PBEsol on HSE06 geometries predicts that interstitial Re in diamond cubic Si (Fd-3m) (charge -1, spin 1, about Td symmetry, nucleus: Re with 10 Si at 2.46 to 2.71 Å, part of the defect and with the most spin) (remark: transition-metal guests' couplings missed their lab check; sensitive to the k-mesh; the orbital term is left out, and may be large) has an axial ¹⁸⁷Re hyperfine coupling b (A∥ = a + 2b) of 0.00 MHz.